| formula | space group | method | heat of formation [eV per atom] |
|---|---|---|---|
| PdH | No. 186 | r²SCAN | -0.1 |
| ZnBe3I4Br4 | No. 5 | r2SCAN+rVV10 | -0.9 |
| KAu3S2 | No. 194 | r²SCAN | -0.4 |
| SnGeO3 | No. 148 | HSE | -1.5 |
| LaIrGe | I41md | r²SCAN | -0.9 |
| LiLaSn2 | Cmcm | r²SCAN | -0.7 |
| Nb2BTe2 | P-3m1 | optB88-vdW | -0.5 |
| Li3NiNCl | No. 47 | r²SCAN | -0.9 |